According to RPA, on RPBE's structures, the (001) surface of UCoGa5 (P4/mmm) (sites: 1) has a RPA adsorption energy of CH3 of 0.33 eV.